| crystal | case | functional | remark | nearest-neighbour distance from the molecule's Cl to surface Ru [Å] | net charge of the adsorbed molecule by Bader charge analysis [e] |
|---|---|---|---|---|---|
| H/Ru(0001) (θ = 1 ML, fcc hollows) | MoOCl4 adsorbed, 1.01 nm² cell | r²SCAN+rVV10 | crowded by its periodic images; the adsorbed molecule is an ion | 3.47 | -0.50 |